r²SCAN+rVV10 predicts that H-adatom-decorated Cr_W in isolated 1L 2H-WSe2 (remark: the same atoms are lower as another defect; a lower bound, as the guest's own compounds aren't counted; not checked against measurements) has a ΔE_f(q = 0) at the W-rich limit, with μ_Cr set by Cr(bcc) and μ_H by H2(g) of 1.57 eV and a ΔE_f(q = 0) at the Se-rich limit, with μ_Cr set by Cr(bcc) and μ_H by H2(g) of -0.06 eV. PBEsol ΔSCF on r²SCAN+rVV10 geometries predicts that a C atom (in C4H9S; bonded to 2 H, C and S) of reacted BuSH (split into C4H9S (on Zr) and H (on O)) on hydroxylated (-111) face of monoclinic-phase ZrO2 bearing 4.5 bridging OH groups per square nanometer (θ = 0.75 nm⁻²) (remark: not checked against measurements; other products may be lower) has a core-level C 1s binding-energy shift (relative to C bonded to 2 H, C and S in gaseous BuSH) of -1.94 eV. harmonic transition-state theory on optB88-vdW//rev-vdW-DF2 predicts that the reaction AlI2* + CuI* → AlI3* + Cu* on Al-terminated θ-CuAl2(001) (remark: the same calculation in rev-vdW-DF2 missed its lab check on barriers; the surface itself rearranges; the saddle is only one stage's, and another may be higher; DFT didn't follow the whole path) has a log10(k_rev/s⁻¹) at 300 °C, per site at unit coverages of 10.7. HSE06 ΔSCF on r²SCAN geometries gives an In atom (with a share of the trapped electrons; neighbours O at 2.14, 2.23 and 2.45 Å; H at 1.97 Å; nearest metal In at 3.24 Å; 1.52 Å from the defect) at an O vacancy holding one H (charge -1; as H on metal; the missing O was bonded to 3 In; nearest metals In at 1.5 Å, In at 2.1 Å, In at 2.4 Å, Zn at 2.4 Å and In at 3.6 Å) in amorphous In-Zn oxide (In:Zn = 2:1) (remark: not checked against measurements; a learned potential made the glass; it may ionize in a larger cell; metals trap two of the electrons, and in HSE06 such forms are almost never as stable as charge +1; includes a lasting rearrangement of the glass; without the cell's charged background, about 0.2 eV higher per unit of positive charge) an In 3d binding energy relative to the average for indium in the defect-free film of -0.26 eV.